Computed values

Task: estimate the r2SCAN+rVV10 result for AgGaTeSe [No. 33].
Answer: mean electron mass 0.11 m_e

Task: estimate the hybrid DFT (HSE06) result for Rb3ReNCl5 [No. 1].
Answer: calculated band gap 2.37 eV

Task: estimate the DFT (r2SCAN) result for Li3VS4 [No. 31].
Answer: density 2.01 g/cm³, energy above competing phases 11 meV/atom and cohesive energy 3.90 eV/atom

Q: What does linear response in PBEsol give for RaPd2P [No. 129]?
A: The electron-phonon coupling λ is 0.53.

Task: estimate the DFT (r2SCAN) result for Ac3InN [No. 221].
Answer: energy of formation -0.85 eV/atom

Task: estimate the r2SCAN+rVV10 result for Ti2InN [P63/mmc].
Answer: net moment 0.00 μB/atom

Task: estimate the DFT-PBE result for ScCrC2 [No. 194].
Answer: energy of formation -0.35 eV/atom

Q: What does r2SCAN+rVV10 give for KScTe2 [No. 156]?
A: The lowest optical vibration at Γ is 62 cm⁻¹ and the highest vibration at Γ, with the longitudinal shift is 249 cm⁻¹.

Task: estimate the r2SCAN+rVV10 result for Sr3OI4 [No. 2].
Answer: calculated least direct gap 3.91 eV

Q: What does r2SCAN, averaged at 300 K give for inverse spinel magnesium orthostannate [No. 74]?
A: The mean hole mass is 3.15 mₑ.

Q: What does DFT (r2SCAN) give for BaHfS3 (barium hafnium sulfide) [No. 194]?
A: The volume is 25.5 Å³/atom.

Task: estimate the Boltzmann equation in PET-MAD, on a structure that the potential relaxed and DFT didn't result for Li3Y2N3 [No. 166] (temperature: 300).
Answer: mean lattice thermal conductivity at 300 K by the Boltzmann equation in a learned potential 3.85 W/(m K), lattice thermal conductivity in its best direction at 300 K by the Boltzmann equation in a learned potential 4.26 W/(m K), lattice thermal conductivity in its worst direction at 300 K by the Boltzmann equation in a learned potential 3.03 W/(m K), ratio of the best direction's lattice thermal conductivity to the worst's at 300 K by the Boltzmann equation in a learned potential 1.41, mean lattice thermal conductivity with one isotope of each element at 300 K by the Boltzmann equation in a learned potential 3.86 W/(m K) and mean width of the phonons, as a share of their frequency, at 300 K by the Boltzmann equation in a learned potential 5.3 %

Q: What does DFT (r2SCAN) give for SrCaP2O7 [No. 5]?
A: The net moment is 0.00 μB/atom.

Q: What does DFT (r2SCAN) give for Y2MgCu2 [No. 65]?
A: The density is 4.99 g/cm³, the energy above competing phases is -10 meV/atom, the cohesive energy is 3.78 eV/atom and the states at Fermi level is 0.73 per eV per atom.

Task: estimate the DFT (r2SCAN) result for Pd5Ga3 [No. 65].
Answer: width of the hyperbolic range of photon energy 0.00 eV, chroma C* 3, lightness L* 81, redness a* -2, yellowness b* 2 and least plasma energy over polarisations 4.43 eV

Task: estimate the DFT (r2SCAN) result for antifluorite potassium hexachloropalladate(IV).
Answer: hole mass in the heaviest direction 1.907 mₑ, holes' distance to the next band at their edge 0.00 eV, greatest mass of either carrier in any direction 1.91 mₑ and greater of the two carriers' density-of-states masses 7.56 mₑ